A Ga(Zn) center in sphalerite ZnTe (net charge +1 e) was studied in r²SCAN, where its Ga–Te interatomic distance (4 closest Te neighbours) equals 2.65 Å and its Ga–Te bond-stretching force constant (4 nearest Te neighbours) equals 4.5 eV/Å².